PBE predicts that double perovskite La2MgO6Ti (uniaxial strain ε = +1% along [100]) has an energy relative to the unstrained cell of 0.805 meV/atom and a uniaxial stress, positive in tension of 2.119 GPa.
PET-OMAD-S (machine-learned potential) gives BiSb3SeTe5 (Imm2) (biaxially strained by +1.5% in the (001) plane) an energy relative to the unstrained cell of 3.072 meV/atom and a mean in-plane stress, positive in tension of 1.051 GPa.
PBE+D3(BJ) predicts that In2GaAs3 (Imm2) (+2% biaxial strain in the (001) plane, other dimensions held) has an energy relative to the unstrained cell of 7.935 meV/atom and a mean in-plane stress, positive in tension of 2.312 GPa.
PET-OMat-S (machine-learned potential) gives In3Ga3NAs5 (Pm) (-1.6% uniaxial strain along [001]) an energy relative to the unstrained cell of 2.056 meV/atom and a uniaxial stress, positive in tension of -1.720 GPa.